[TM] HfCrCo [Amm2]: density of states within about 0.4 eV of the Fermi level = 1.099 states/eV per atom
[hybrid DFT (HSE06)] Cu₃AsS₄ [P4̄3m, #215], gold substituting for arsenic, substituted fraction x = 1/4: density of states within about 0.4 eV of the Fermi level = 0.304 states/eV per atom
[DFT (r2SCAN)] Ti2CoCu [P4mm]: density of states within about 0.4 eV of the Fermi level = 0.847 states/eV per atom, spin polarisation near the Fermi level = -27.52 %, largest spin moment on one atom = 1.458 μB
[DFT (PBEsol)] Zr₄Zn₂InGa [Cmmm, #65]: density of states within about 0.4 eV of the Fermi level = 0.711 states/eV per atom, energy of mixing from Zr2ZnIn and Zr2ZnGa in the I4/mmm structure = 9.370 meV/atom
[DFT (PBEsol)] La₃Pd [Cmcm, #63]: density of states within about 0.4 eV of the Fermi level = 1.273 states/eV per atom, shear modulus (Hill average) = 15.96 GPa, Young's modulus (Hill average) = 41.70 GPa, Poisson's ratio (Hill average) = 0.306, longitudinal speed of sound in a polycrystal = 2.777 km/s, transverse speed of sound in a polycrystal = 1.467 km/s
[DFT (r2SCAN)] Ti₃InS₆ [R3̄, #148], neutral titanium self-interstitial, calculated in a cell of 40 atoms: density of states within about 0.4 eV of the Fermi level = 0.458 states/eV per atom
[r2SCAN+rVV10+SOC] MnNi3S4 [P-43m]: density of states within about 0.4 eV of the Fermi level = 0.566 states/eV per atom
[hybrid DFT (HSE06)] Pt₂CuAl [P4/mmm, #123], tin substituting for aluminum, substituted fraction x = 1/8: density of states within about 0.4 eV of the Fermi level = 0.179 states/eV per atom
[DFT (PBEsol)] chromium [Pm3̄n, #223], substitutional tantalum impurity (14-fold site), substituted fraction x = 1/32: density of states within about 0.4 eV of the Fermi level = 0.811 states/eV per atom
[rMS-RPBEl] Ti₅InBi₂ [C2/c, #15], neutral bismuth vacancy defect, calculated in a cell of 32 atoms: density of states within about 0.4 eV of the Fermi level = 1.023 states/eV per atom
[r2SCAN+rVV10] BaNi3Zn2 [P6/mmm], neutral Zn vacancy, 36-atom cell: density of states within about 0.4 eV of the Fermi level = 0.504 states/eV per atom
[DFT (r2SCAN)] CaMg₈Pd₄ [C2/m, #12], silver substituting for palladium, substituted fraction x = 1/8: density of states within about 0.4 eV of the Fermi level = 0.412 states/eV per atom
[HISS] Ti₄VC₂N₃ [R3m, #160]: density of states within about 0.4 eV of the Fermi level = 0.273 states/eV per atom
[DFT (PBEsol)] Co₃Pd₃HfGe₄ [Pm, #6]: density of states within about 0.4 eV of the Fermi level = 0.589 states/eV per atom, energy of mixing from Co6HfGe4 and Pd6HfGe4 in the P-6m2 structure = 43.59 meV/atom
[DFT (PBEsol)] SnGe₂Si₄ [P1, #1], gallium substituting for germanium (site 3 of 4), substituted fraction x = 1/8: density of states within about 0.4 eV of the Fermi level = 0.093 states/eV per atom
[DFT (r2SCAN)] FeNi₉Zn₂ [P4/mmm, #123], neutral iron-on-zinc antisite defect, calculated in a cell of 48 atoms: density of states within about 0.4 eV of the Fermi level = 0.680 states/eV per atom, spin polarisation near the Fermi level = -51.34 %, net spin moment of the cell = 34.81 μB, largest spin moment on one atom = 3.158 μB
[DFT (PBEsol)] CuCoCr₄S₈ [F4̄3m, #216] (remark: doubtful): density of states within about 0.4 eV of the Fermi level = 0.402 states/eV per atom, spin polarisation near the Fermi level = 66.71 %, largest spin moment on one atom = 2.455 μB
[HISS] In₅AsSb₄ [C2/m, #12]: density of states within about 0.4 eV of the Fermi level = 0.454 states/eV per atom
[DFT (r2SCAN)] Ti₂ZnO [P2₁/m, #11]: density of states within about 0.4 eV of the Fermi level = 0.645 states/eV per atom
[DFT (r2SCAN)] Hf₃PTe₃ [P2₁/m, #11]: density of states within about 0.4 eV of the Fermi level = 0.344 states/eV per atom
[DFT (PBEsol)] NbCoAl₅ [P4/mmm, #123]: density of states within about 0.4 eV of the Fermi level = 0.500 states/eV per atom
[hybrid DFT (HSE06)] Pd₅Si [Cmcm, #63], neutral palladium vacancy defect (next to 10 Pd and 3 Si), calculated in a cell of 36 atoms: density of states within about 0.4 eV of the Fermi level = 0.464 states/eV per atom
[DFT (LDA)] Mo₂Re₂S₅Te₃ [Pm, #6], neutral rhenium vacancy defect (4-fold site), calculated in a cell of 48 atoms: density of states within about 0.4 eV of the Fermi level = 0.366 states/eV per atom
[DFT (PBEsol)] A15 V₃Au, germanium substituting for gold, substituted fraction x = 1/8: density of states within about 0.4 eV of the Fermi level = 1.294 states/eV per atom
[DFT (PBEsol)] B2 cobalt aluminide, lithium substituting for cobalt, substituted fraction x = 1/16: density of states within about 0.4 eV of the Fermi level = 0.456 states/eV per atom
[DFT (LDA)] CsK₃Ag₄F₁₂ [P422, #89]: density of states within about 0.4 eV of the Fermi level = 0.270 states/eV per atom
[DFT (r2SCAN)] Pd₂Pt₈Ag [C2/m, #12]: density of states within about 0.4 eV of the Fermi level = 1.289 states/eV per atom
[DFT (PBEsol)] LaGa3Al [I4mm], neutral La-on-Al antisite, 25-atom cell: density of states within about 0.4 eV of the Fermi level = 0.473 states/eV per atom
[DFT (PBEsol)] HfPd2Ag [P4/mmm]: density of states within about 0.4 eV of the Fermi level = 0.345 states/eV per atom
[DFT (r2SCAN)] WSnS2Se2, Te substituting for Se (2-fold site) in a sheet, 25% Te: density of states within about 0.4 eV of the Fermi level = 0.371 states/eV per atom
[DFT (r2SCAN)] Ba3MnSb2O9 [P-3m1], Bi substituting for Sb, 1 in 4: density of states within about 0.4 eV of the Fermi level = 0.069 states/eV per atom, spin polarisation near the Fermi level = 81.37 %, net spin moment of the cell = 7.946 μB, largest spin moment on one atom = 4.372 μB
[DFT (r2SCAN)] YMo6Se8 [R-3]: density of states within about 0.4 eV of the Fermi level = 0.321 states/eV per atom